At the DFT (PBE) level, NbP (niobium phosphide) in No. 187 shows a resistivity times mean free path, ρλ (along c) of 32.89 10⁻¹⁶ Ω m².